formula; symmetry; case; method; typical nearest-neighbour Zr–Zr separation [Å]; typical d_NN(Zr→Al) [Å]; typical nearest-neighbour Al–Al separation [Å]
Al3Zr; I4/mmm; randomly placed Al atoms on Zr sites, D023 structure, 12.0 per 100 lattice sites, or 48% of the Zr sites; DFT-PBEsol; 3.94; 2.81; 2.80